DFT results

r2SCAN+rVV10 with HSE06 band edges run on Mo0.75W0.25Te2 on HfSe2 finished: conduction band offset Ec(Mo0.75W0.25Te2) − Ec(HfSe2) = 0.992 eV
r2SCAN+rVV10 run on BaTe(100) [Fm-3m]/Mg2V2O7(010) [P-1] junction finished: work per unit area to separate the interface into two free surfaces = 0.650 J/m², minimum atom–atom distance between film and substrate = 2.54 angstrom, interface dipole (ID) = -0.593 eV